Simulation summary

Q: What does r2SCAN meta-GGA give for an O atom (bonded to 2 In and 1 Ga; 2.88 Å from the defect) at an O vacancy (charge 0; the missing O was bonded to 3 In; nearest metals In at 1.7 Å, In at 1.8 Å, In at 2.1 Å, Zn at 3.1 Å and In at 3.2 Å) in non-crystalline InGaZnO4 (remark: not checked against measurements; a learned potential made the glass; with the core hole its sign may differ)?
A: The initial-state O 1s core-level shift (CLS) from the mean O binding energy in the defect-free film is -0.20 eV and the initial-state O 1s core-level binding energy shift relative to the same atom in the defect-free structure is 0.00 eV.